| Compound | Symmetry | System | Method | Strain-induced change in total energy [meV/atom] | ⟨σ∥⟩ (tension positive) [GPa] |
|---|---|---|---|---|---|
| Ga2Al3PSb4 | R3m | +2% biaxial strain in the (0001) plane | DFT (LDA) | 8.413 | 2.426 |